DFT results

According to DFT (PBE), Al2NP [P3m1] has a lowest Γ-point phonon frequency excluding acoustic modes (imaginary reported as negative) of 81.68 1/cm.
According to DFT (PBEsol), fluorite-type lutetium dihydride (biaxially strained by -0.75% in the (110) plane) has a lowest Γ-point phonon frequency excluding acoustic modes (imaginary reported as negative) of 1001 1/cm.
At the DFT (LDA) level, rutile (titanium(IV) oxide) shows a lowest Γ-point phonon frequency excluding acoustic modes (imaginary reported as negative) of 110.4 1/cm, an average high-frequency dielectric constant of 8.026 and a direction-averaged n(0) of 2.833. When it is measured, the electronic permittivity is 7 (rutile) and the refractive index is 2.9 (rutile, larger of the two principal indices).
According to PET-OMat-S (machine-learned potential), Mg3HgSeTe3 [R3m] has a lowest Γ-point phonon frequency excluding acoustic modes (imaginary reported as negative) of 21.53 1/cm.
At the non-SCC DFTB (tight binding) level, 2H-carborundum (-1.5% strain along [0001], no Poisson relaxation) shows a lowest Γ-point phonon frequency excluding acoustic modes (imaginary reported as negative) of 274.2 1/cm.
At the DFT (LDA) level, HfSSe [P3m1] (+3% biaxial strain in the (0001) plane, other dimensions held) shows a lowest Γ-point phonon frequency excluding acoustic modes (imaginary reported as negative) of 106.0 1/cm.
According to DFT (PBEsol), nickel monoxide (NiO) [P42/mnm] has a lowest Γ-point phonon frequency excluding acoustic modes (imaginary reported as negative) of 55.06 1/cm.
According to DFT (PBE), NbWSe4 [Cmmm] has a lowest Γ-point phonon frequency excluding acoustic modes (imaginary reported as negative) of -25.37 1/cm.
According to DFT (PBE), BaCd2P2 [P-3m1] ((0001) biaxial strain, ε_∥ = +1.6%, ε_⊥ = 0) has a lowest Γ-point phonon frequency excluding acoustic modes (imaginary reported as negative) of 64.69 1/cm.
According to MACE-MPA-0+D3(BJ) (machine-learned potential), GaIn3Se4 [P3m1] has a lowest Γ-point phonon frequency excluding acoustic modes (imaginary reported as negative) of 17.44 1/cm.
According to DFT (PBE), MoW [Cmmm] ((010) biaxial strain, ε_∥ = +1.5%, ε_⊥ = 0) has a lowest Γ-point phonon frequency excluding acoustic modes (imaginary reported as negative) of 125.4 1/cm.
According to DFT (r2SCAN), iridium monosilicide (IrSi) [P213] (under uniaxial strain of +1% in the [001] direction) has a lowest Γ-point phonon frequency excluding acoustic modes (imaginary reported as negative) of 114.1 1/cm.
At the GFN1-xTB (tight binding) level, indium mononitride (InN) (biaxially strained by -1.5% in the (11-20) plane) shows a lowest Γ-point phonon frequency excluding acoustic modes (imaginary reported as negative) of 66.35 1/cm.
At the PET-OMAD-S (machine-learned potential) level, Al2Ga4N8SbSc [I-4m2] shows a lowest Γ-point phonon frequency excluding acoustic modes (imaginary reported as negative) of -51.36 1/cm.
At the PET-MAD-S 1.6 (machine-learned potential) level, AlN3ScY [P3m1] shows a lowest Γ-point phonon frequency excluding acoustic modes (imaginary reported as negative) of 151.2 1/cm.
According to DFT (PBEsol), As2I2Na3Sb [Fmm2] has a lowest Γ-point phonon frequency excluding acoustic modes (imaginary reported as negative) of -104.4 1/cm.
At the rev-vdW-DF2 level, an ultrathin sheet of boron nitride (BN) (isotropic in-plane strain of +2%) shows a lowest Γ-point phonon frequency excluding acoustic modes (imaginary reported as negative) of 808.4 1/cm.
According to PET-OMat-S (machine-learned potential), As2In4PSb [R3m] has a lowest Γ-point phonon frequency excluding acoustic modes (imaginary reported as negative) of 28.84 1/cm.
According to MACE-MPA-0 (machine-learned potential), Ni2InAl3 [Fmm2] has a lowest Γ-point phonon frequency excluding acoustic modes (imaginary reported as negative) of 114.3 1/cm.
According to DFT (PBEsol), perovskite-type rubidium niobate [Amm2] (+2.4% strain along [001], no Poisson relaxation) has a lowest Γ-point phonon frequency excluding acoustic modes (imaginary reported as negative) of 88.51 1/cm, an average high-frequency dielectric constant of 5.133 and a direction-averaged n(0) of 2.266.
According to WC, AlGaPSb [P3m1] has a lowest Γ-point phonon frequency excluding acoustic modes (imaginary reported as negative) of 49.51 1/cm.
According to MACE-MPA-0 (machine-learned potential), Fe2Ni3 [R-3m] has a lowest Γ-point phonon frequency excluding acoustic modes (imaginary reported as negative) of 77.92 1/cm.
According to DFT (PBE), chalcopyrite zinc germanium diarsenide [I-42d] (under uniaxial strain of +1% in the [001] direction) has a lowest Γ-point phonon frequency excluding acoustic modes (imaginary reported as negative) of 66.51 1/cm.
At the MACE-MPA-0 (machine-learned potential) level, S4SnW [I-4] shows a lowest Γ-point phonon frequency excluding acoustic modes (imaginary reported as negative) of -32.40 1/cm.